Computed values

| Compound | Space group | System | Method | Remark | Result |
|---|---|---|---|---|---|
| Sn4La10O3 | I4/mmm, #139 | neutral La self-interstitial, 34-atom cell, chemical potentials of the pure elements | r2SCAN+SOC | doubtful: it includes the strain energy of another functional's geometry | formation enthalpy 0.57 eV |
| Mg5Zr4 | I4/mmm | (101) surface, 7.6 Å film | DFT-LDA | - | work function Φ 3.80 eV |
| La6Mn2InGaS14 | P3 | - | HSE06 hybrid DFT | not the ground state | net magnetization 0.42 μB per atom |
| InGaAl2P2Sb2 | Cm | - | r2SCAN+SOC | doubtful: the gap is so narrow that the bands may be inverted | harmonic mean of the directional hole effective masses 0.327 m₀ |
| Bi2Se3O10 | C2/c | P substituting for Se (3-fold site), 1 in 6 | TASK | - | net spin magnetization integrated over the cell 0.999 Bohr magnetons; largest single-site spin moment (m_max) 0.425 Bohr magnetons |
| Sn7Fe5 | I4mm, #107 | substitutional In on the Sn site (site 1 of 3), 1/21 substitution | BLYP | - | density of electronic states g(E) within roughly 0.4 eV on either side of the Fermi level 0.784 states/eV per atom; spin polarization around the Fermi energy -29.30 %; net spin magnetization integrated over the cell 28.29 Bohr magnetons; largest single-site spin moment (m_max) 2.104 Bohr magnetons |
| CaCs2ClI3 | Immm, #71 | - | DFT (PBEsol) | - | modulus of rigidity (Hill average) 5.78 GPa; E_Hill 15.30 GPa; Poisson's ratio ν_H in the Hill approximation 0.325; longitudinal acoustic velocity (polycrystalline average) 2.400 km s⁻¹; polycrystalline shear wave velocity 1.224 km s⁻¹ |
| Mg2Hg2ZnCd3S8 | Pm | - | HSE06 hybrid DFT | - | mixing energy relative to MgHgZn2S4 and MgHgCd2S4 in the R3m structure 2.007 meV per atom |
| BaHSI | P63mc | neutral O interstitial, 32-atom cell, from the pure elements | DFT-LDA | doubtful: it includes the strain energy of another functional's geometry | formation enthalpy -1.55 eV |
| In6ZnY | P4/mmm, #123 | substitutional Pb on the In site (site 1 of 2), 1/24 substitution | HSE06 hybrid DFT | doubtful: it includes the strain energy of another functional's geometry | substitution energy 0.12 eV |
| Ba2Ag2SeTeF2 | P4mm | neutral Ag-on-Se antisite, 32-atom cell | DFT (PBEsol) | - | calculated HOMO-LUMO gap 0.000 eV |
| AgPd2Mg7(11-20) surface | P3m1, #156 | 9.2 Å thin film | HSE06 hybrid DFT | doubtful | density of electronic states g(E) within roughly 0.2 eV on either side of the Fermi level 0.334 states/eV per atom |